DFT results

At the harmonic transition-state theory on RPBE//rev-vdW-DF2 level, SiH3N(CH3)2* → N(CH3)2* + SiH3* on the (100) face of CoSi, Co/Si-terminated, with 8.5 Cl nm⁻² preadsorbed (periodic surface cell of 1.17 square nanometres) (remark: the surface itself rearranges; the layer rearranges into a higher form than its reference, and a lower one may exist; a lower path, on which other bonds change too, may exist; only an estimate, as no saddle converged; may be too fast, as any rise to the separated fragments isn't counted; the reactant is unbound in this method, so this means little) shows a log10 of the forward rate constant in s⁻¹ at 200 °C of -49.1, a log10 of the forward rate constant in s⁻¹ at 300 °C of -39.0 and a log10 of the forward rate constant in s⁻¹ at 400 °C of -31.8.
According to harmonic transition-state theory on RPBE//rev-vdW-DF2, the dissociation of Al(acac)* into Al* and acac* on Rh(100) (acac: acetylacetonate) (remark: DFT didn't follow the whole path) has a log10 of the forward rate constant in s⁻¹ at 200 °C of 3.1, a log10 of the forward rate constant in s⁻¹ at 300 °C of 4.9, a log10 of the forward rate constant in s⁻¹ at 400 °C of 6.2 and a 300 °C reverse rate constant per site at unit coverages, log10(k/s⁻¹) of 9.7.
According to harmonic transition-state theory on rev-vdW-DF2, CH3OH* decomposition to CH2OH* and H* on the (10-15) face of ruthenium carrying 1.8 acetylacetonate groups per square nanometer (1.69 nm² cell, acac: acetylacetonate) (remark: this method missed its lab check on clean surfaces' barriers) has a log10 of the forward rate constant in s⁻¹ at 200 °C of 5.2, a log10 of the forward rate constant in s⁻¹ at 300 °C of 6.5, a log10 of the forward rate constant in s⁻¹ at 400 °C of 7.4 and a 300 °C reverse rate constant per site at unit coverages, log10(k/s⁻¹) of 4.8.
At the harmonic transition-state theory on rev-vdW-DF2 level, the decomposition of AlH(CH3)2* to Al(CH3)2* + H* over aluminum-terminated Al3Ti(110) with preadsorbed chlorine (10.0 atoms/nm²) (periodic surface cell of 1.4 square nanometres) (remark: this method missed its lab check on clean surfaces' barriers; the surface itself rearranges; an adsorbed state may be short-lived; the layer has a lower arrangement that the search missed; the barrier may be far too high, as the path may not begin at the reactant's lowest pose; the saddle has no imaginary mode on a rigid slab; may include a further rebuilding of the surface) shows a log10 of the forward rate constant in s⁻¹ at 200 °C of 7.8, a log10 of the forward rate constant in s⁻¹ at 300 °C of 8.5 and a log10 of the forward rate constant in s⁻¹ at 400 °C of 9.1.
At the harmonic transition-state theory on optB88-vdW//rev-vdW-DF2 level, the reaction CH3F* → CH3* + F* on Al-terminated Ni2Al3(10-11) (remark: the same calculation in rev-vdW-DF2 missed its lab check on barriers; a structure isn't fully relaxed) shows a log10 of the forward rate constant in s⁻¹ at 200 °C of 11.3, a log10 of the forward rate constant in s⁻¹ at 300 °C of 11.7, a log10 of the forward rate constant in s⁻¹ at 400 °C of 11.9, a 300 °C reverse rate constant per site at unit coverages, log10(k/s⁻¹) of -15.7 and a base-10 logarithm of the reactive sticking coefficient at 300 °C of -0.2.
At the harmonic transition-state theory on RPBE//rev-vdW-DF2 level, the reaction Si2H6* → 2 SiH3* on Si-terminated C54-TiSi2(111) precovered with 3.9 (Cp) per nm² (periodic surface cell of 1.82 square nanometres) (remark: the layer has a lower arrangement that the search missed; the reactant is unbound in this method, so this means little) shows a log10 of the forward rate constant in s⁻¹ at 200 °C of -8.1, a log10 of the forward rate constant in s⁻¹ at 300 °C of -5.0 and a log10 of the forward rate constant in s⁻¹ at 400 °C of -2.7.
At the harmonic transition-state theory on rev-vdW-DF2 level, the reaction IrF6* + H* → IrF5* + HF* on Si-terminated IrSi(011) (axes b < a < c) precovered with 10.2 H per nm² (periodic surface cell of 1.57 square nanometres) (remark: this method missed its lab check on clean surfaces' barriers; the barrier may be too low, as DFT didn't follow the whole path; DFT didn't follow the whole path; may be too fast, as any rise to the separated fragments isn't counted; further bonds break past the saddle) shows a log10 of the forward rate coefficient in s⁻¹ per surface site at 200 °C, for unit coverages of the reactants of -3.1, a log10 of the forward rate coefficient in s⁻¹ per surface site at 300 °C, for unit coverages of the reactants of 0.0 and a log10 of the forward rate coefficient in s⁻¹ per surface site at 400 °C, for unit coverages of the reactants of 2.1.
According to harmonic transition-state theory on rev-vdW-DF2, the decomposition HCOOH* → HCO* + OH* at 2.3 (Cp) nm⁻² precoverage on Mo(110) (periodic surface cell of 1.75 square nanometres) (remark: this method missed its lab check on clean surfaces' barriers) has a log10 of the forward rate constant in s⁻¹ at 200 °C of 11.7, a log10 of the forward rate constant in s⁻¹ at 300 °C of 12.0, a log10 of the forward rate constant in s⁻¹ at 400 °C of 12.2 and a 300 °C reverse rate constant per site at unit coverages, log10(k/s⁻¹) of -0.3.
At the harmonic transition-state theory on r2SCAN+rVV10//rev-vdW-DF2 level, the conversion of adsorbed Ti(CH3)Cl3 and adsorbed hydrogen into adsorbed Ti(CH3)Cl2 and adsorbed HCl on Si/Ti-terminated Ti5Si3(0001) (remark: the same calculation in rev-vdW-DF2 missed its lab check on barriers; run without spin, with rev-vdW-DF2's change with spin added; the program warned about an electronic state; probably too high; no saddle, and the path may rise further) shows a log10 of the forward rate coefficient in s⁻¹ per surface site at 200 °C, for unit coverages of the reactants of -23.6, a log10 of the forward rate coefficient in s⁻¹ per surface site at 300 °C, for unit coverages of the reactants of -17.1, a log10 of the forward rate coefficient in s⁻¹ per surface site at 400 °C, for unit coverages of the reactants of -12.6 and a 300 °C reverse rate constant per site at unit coverages, log10(k/s⁻¹) of -2.3.
At the harmonic transition-state theory on rev-vdW-DF2 level, the reaction Ni(CH2CHCH2)(Cp)* → Ni(CH2CHCH)(Cp)* + H* on Ni/Si-terminated NiSi(111) precovered with 2.6 H per nm² (periodic surface cell of 1.16 square nanometres) (remark: this method missed its lab check on clean surfaces' barriers; the layer rearranges into a higher form than its reference, and a lower one may exist; the surface itself rearranges; may be too fast, as any rise to the separated fragments isn't counted) shows a log10 of the forward rate constant in s⁻¹ at 200 °C of 2.2, a log10 of the forward rate constant in s⁻¹ at 300 °C of 4.1 and a log10 of the forward rate constant in s⁻¹ at 400 °C of 5.4.
According to harmonic transition-state theory on optB88-vdW//rev-vdW-DF2, the reaction H2O* → OH* + H* on Ir(211) precovered with 1.6 (MeCp) per nm² (1.82 nm² cell) (remark: the same calculation in rev-vdW-DF2 missed its lab check on clean surfaces' barriers) has a log10 of the forward rate constant in s⁻¹ at 200 °C of 8.1, a log10 of the forward rate constant in s⁻¹ at 300 °C of 8.9, a log10 of the forward rate constant in s⁻¹ at 400 °C of 9.5 and a 300 °C reverse rate constant per site at unit coverages, log10(k/s⁻¹) of 2.4.
At the harmonic transition-state theory on r2SCAN+rVV10//rev-vdW-DF2 level, the elementary step Al(CH3)2Cl* → Al(CH3)2* + Cl* on the EtCp-precovered (2.5 per nm²) Al-terminated RuAl(100) surface (periodic surface cell of 1.61 square nanometres) (remark: the same calculation in rev-vdW-DF2 missed its lab check on clean surfaces' barriers; the saddle has no imaginary mode on a rigid slab; the layer rearranges into a higher form than its reference, and a lower one may exist; the search may have missed a lower arrangement of the layer; may be too fast, as any rise to the separated fragments isn't counted) shows a log10 of the forward rate constant in s⁻¹ at 200 °C of 6.5, a log10 of the forward rate constant in s⁻¹ at 300 °C of 7.9 and a log10 of the forward rate constant in s⁻¹ at 400 °C of 8.9.
At the harmonic transition-state theory on RPBE//rev-vdW-DF2 level, the splitting of surface-bound SiFI into surface-bound SiI and one fluorine adatom on the molybdenum/silicon-terminated (110) face of tetragonal MoSi2 (remark: only an estimate, as no saddle converged) shows a log10 of the forward rate constant in s⁻¹ at 200 °C of 0.4, a log10 of the forward rate constant in s⁻¹ at 300 °C of 2.6, a log10 of the forward rate constant in s⁻¹ at 400 °C of 4.1 and a 300 °C reverse rate constant per site at unit coverages, log10(k/s⁻¹) of 4.9.
At the harmonic transition-state theory on optB88-vdW//rev-vdW-DF2 level, the reaction Al(C2H5)2(Cp)* → Al(C2H5)(Cp)* + C2H5* on Al/Cu-terminated θ-CuAl2(101) (remark: the same calculation in rev-vdW-DF2 missed its lab check on barriers) shows a log10 of the forward rate constant in s⁻¹ at 200 °C of 6.8, a log10 of the forward rate constant in s⁻¹ at 300 °C of 7.7, a log10 of the forward rate constant in s⁻¹ at 400 °C of 8.3, a 300 °C reverse rate constant per site at unit coverages, log10(k/s⁻¹) of 6.8 and a base-10 logarithm of the reactive sticking coefficient at 300 °C of 0.0.
According to harmonic transition-state theory on r2SCAN+rVV10//rev-vdW-DF2, the reaction cyclo[CCCHCHCH]* → CHCHCHCC* on Al/Cu-terminated η2-CuAl(001) (axes b < c < a) (remark: the same calculation in rev-vdW-DF2 missed its lab check on barriers) has a log10 of the forward rate constant in s⁻¹ at 200 °C of -5.9, a log10 of the forward rate constant in s⁻¹ at 300 °C of -2.5 and a log10 of the forward rate constant in s⁻¹ at 400 °C of -0.2.
According to harmonic transition-state theory on r2SCAN+rVV10//rev-vdW-DF2, the reaction Co(tmeda)(C2H4)* → Co(tmeda)* + C2H4* on Co(0001) (tmeda: tetramethylethylenediamine) (remark: the same calculation in rev-vdW-DF2 missed its lab check on barriers; its magnetic state may differ from rev-vdW-DF2's) has a log10 of the forward rate constant in s⁻¹ at 200 °C of 13.0, a log10 of the forward rate constant in s⁻¹ at 300 °C of 13.1, a log10 of the forward rate constant in s⁻¹ at 400 °C of 13.0 and a 300 °C reverse rate constant per site at unit coverages, log10(k/s⁻¹) of 6.9.
According to harmonic transition-state theory on rev-vdW-DF2, the reaction NiCp(NO)* → Ni(Cp)* + NO* on Al/Ni-terminated NiAl(110) precovered with 6.4 CH3 per nm² (periodic surface cell of 0.94 square nanometres) (remark: this method missed its lab check on clean surfaces' barriers; the saddle has no imaginary mode on a rigid slab; may be too fast, as any rise to the separated fragments isn't counted) has a log10 of the forward rate constant in s⁻¹ at 200 °C of 4.6, a log10 of the forward rate constant in s⁻¹ at 300 °C of 6.1, a log10 of the forward rate constant in s⁻¹ at 400 °C of 7.1 and a log10(reaction probability per collision from the gas) at 300 °C, site blocking by the layer ignored of 0.0.
According to harmonic transition-state theory on RPBE//rev-vdW-DF2, the decomposition of MoO2Br2* to MoOBr2* + O* over silicon-terminated Mo3Si(110) with preadsorbed chlorine (7.4 atoms/nm²) (periodic surface cell of 1.35 square nanometres) (remark: the layer rearranges into a higher form than its reference, and a lower one may exist; the saddle has no imaginary mode on a rigid slab; may be too fast, as any rise to the separated fragments isn't counted) has a log10 of the forward rate constant in s⁻¹ at 200 °C of -9.9, a log10 of the forward rate constant in s⁻¹ at 300 °C of -6.1 and a log10 of the forward rate constant in s⁻¹ at 400 °C of -3.5.
At the harmonic transition-state theory on RPBE//rev-vdW-DF2 level, the reaction Al(N(CH3)2)2Cl* → Al(N(CH3)2)Cl* + N(CH3)2* on Al-terminated D023-ZrAl3(110) shows a log10 of the forward rate constant in s⁻¹ at 200 °C of 6.9, a log10 of the forward rate constant in s⁻¹ at 300 °C of 8.1, a log10 of the forward rate constant in s⁻¹ at 400 °C of 8.8, a 300 °C reverse rate constant per site at unit coverages, log10(k/s⁻¹) of 3.0 and a base-10 logarithm of the reactive sticking coefficient at 300 °C of -0.1.
At the harmonic transition-state theory on rev-vdW-DF2 level, the reaction SiH2Cl2* → SiH2Cl* + Cl* on Si-terminated CoSi2(111) precovered with 0.7 iPr-dad per nm² (1.49 nm² cell, iPr-dad: 1,4-diisopropyl-1,4-diazabutadiene) (remark: this method missed its lab check on clean surfaces' barriers) shows a log10 of the forward rate constant in s⁻¹ at 200 °C of 6.0, a log10 of the forward rate constant in s⁻¹ at 300 °C of 7.0, a log10 of the forward rate constant in s⁻¹ at 400 °C of 7.7, a 300 °C reverse rate constant per site at unit coverages, log10(k/s⁻¹) of -0.4 and a log10(reaction probability per collision from the gas) at 300 °C, site blocking by the layer ignored of -5.1.
At the harmonic transition-state theory on optB88-vdW//rev-vdW-DF2 level, the reaction Sc(Cp)* → Sc(cyclo[CCHCHCHCH])* + H* on Al/Sc-terminated Al3Sc(111) precovered with 6.9 Sc per nm² (1.16 nm² cell) (remark: the same calculation in rev-vdW-DF2 missed its lab check on clean surfaces' barriers; the program warned about an electronic state) shows a log10 of the forward rate constant in s⁻¹ at 200 °C of 10.5, a log10 of the forward rate constant in s⁻¹ at 300 °C of 10.8, a log10 of the forward rate constant in s⁻¹ at 400 °C of 11.0 and a 300 °C reverse rate constant per site at unit coverages, log10(k/s⁻¹) of 2.1.
At the harmonic transition-state theory on optB88-vdW//rev-vdW-DF2 level, dissociation of surface-bound cyclo[CH2CH2CH2CH2CH2] into cyclo[CH2CH2CH2CH2CH]* and H* on Mo5Si3(110) terminated by Si (remark: the same calculation in rev-vdW-DF2 missed its lab check on barriers) shows a log10 of the forward rate constant in s⁻¹ at 200 °C of 0.8, a log10 of the forward rate constant in s⁻¹ at 300 °C of 2.7, a log10 of the forward rate constant in s⁻¹ at 400 °C of 4.0, a 300 °C reverse rate constant per site at unit coverages, log10(k/s⁻¹) of 1.9 and a base-10 logarithm of the reactive sticking coefficient at 300 °C of -8.4.
According to harmonic transition-state theory on r2SCAN+rVV10//rev-vdW-DF2, the reaction NH3* + Br* → NH2* + HBr* on W(110) (remark: the same calculation in rev-vdW-DF2 missed its lab check on barriers; a lower path, on which other bonds change too, may exist) has a log10 of the forward rate coefficient in s⁻¹ per surface site at 200 °C, for unit coverages of the reactants of -7.2, a log10 of the forward rate coefficient in s⁻¹ per surface site at 300 °C, for unit coverages of the reactants of -3.8, a log10 of the forward rate coefficient in s⁻¹ per surface site at 400 °C, for unit coverages of the reactants of -1.4 and a 300 °C reverse rate constant per site at unit coverages, log10(k/s⁻¹) of 10.6.